Computed values

Task: estimate the PBE result for a neutral O vacancy in a sheet of NbO2 (under +1% of biaxial strain in its plane, 36-atom cell).
Answer: vertical height h between the lowest and highest atoms 2.796 angstrom, mean outward NN displacement Δr around the defect -0.134 angstrom and maximum change in position of a host atom 1.092 angstrom

Q: What does vdW-DF give for the V_{Sb}× defect (site 2 of 3) in tetragonal La2MnSb4 (space group P-4m2, no. 115) (28 atoms/cell)?
A: The D(E) averaged from about 0.4 eV below to about 0.4 eV above EF is 0.459 states/eV per atom, the spin polarization ratio near the Fermi energy is -2.77 %, the total magnetic moment per cell is 0.132 μB and the maximum site-projected spin moment is 3.907 μB.